First-principles data

We ran DFT (PBE) on PbGeO4 (Cmmm, no. 65) and found that its lowest optical phonon at the zone centre (negative if imaginary) is 49.55 cm⁻¹.